Within PBEsol + non-self-consistent spin-orbit coupling on rescaled r²SCAN geometries, a free-standing 0.71 nm thick (111) film of Ag in Fm-3m (3 atomic layers, 300 K, current along [1-21]) (remark: not checked against measurements) is found to have a ballistic conductance divided by width (Gb/W) of 8.28 G₀/nm, a ballistic conductance normalised to cross-sectional area of 0.914 ×10¹⁵ S/m², a ballistic conductance per unit area relative to bulk of 1.03 and a CRTA conductivity divided by the bulk value at identical τ of 1.00. Within r²SCAN, Ni-site Ru in MnP-type NiSi (remark: not checked against measurements) is found to have a lowest principal value of the force dipole tensor (positive when it dilates the crystal) of 3.3 eV, a middle principal value of the elastic dipole tensor Pij (positive = expands the crystal) of 5.1 eV and a maximum eigenvalue of the elastic dipole tensor Pij (positive = expansive) of 8.1 eV. SiH₃N(CH₃)₂* on Si-terminated HfSi(210) (cell axes b < c < a) was studied in rev-vdW-DF2, where its change in zero-point vibrational energy (ZPVE) upon adsorption equals 0.04 eV, its q_ads (Bader) equals -0.59 e, its adsorption-induced work function change at a coverage of one adsorbate per 1.07 nm² equals -0.33 eV and its highest unscaled harmonic adsorbate frequency ω_max equals 3023 cm^-1. Within r²SCAN, a Ga atom (bonded to 4 O; 3.41 Å from the defect) at interstitial H (charge -1; as H on metal; nearest metals In at 1.9 Å, Ga at 2.0 Å, Zn at 2.6 Å, Ga at 3.1 Å and Zn at 3.4 Å) in InGaZnO₄ in the amorphous state (remark: not checked against measurements; a learned potential made the glass; usually not the lowest form at this charge; without the cell's charged background, about 0.2 eV higher per unit of positive charge; with the core hole its sign may differ) is found to have an initial-state gallium 1s core-electron binding energy minus its mean value in the film without defects of 0.00 eV and an initial-state gallium 1s core-electron binding energy minus that of the same atom without the defect of 0.12 eV.